DFT results

r²SCAN on HSE06 geometries run on m-zirconium dioxide, scandium-scandium pair (Sc_Zr–Sc_Zr), charge -1, spin 1/2, about C1 symmetry, nucleus: Zr with 7 O at 2.05 to 2.24 Å, 2.24 Å from the atom with the most spin (remark: this charge is never the stable one) finished: CQ(⁹¹Zr) = -31.8 MHz, local spin population from Voronoi analysis = -0.014 electrons
HSE06 hybrid DFT run on HZO in Pc, No. 7, chromium-for-hafnium substitution (Cr_Hf), polar orthorhombic phase, Hf and Zr in alternate (001) planes, charge -2, spin 2, about C1 symmetry, nucleus: Zr with 7 O at 2.05 to 2.24 Å, 3.39 Å from the atom with the most spin (remark: not checked against measurements) finished: CQ(⁹¹Zr) = -20.6 MHz, asymmetry parameter of the electric-field-gradient (EFG) tensor = 0.30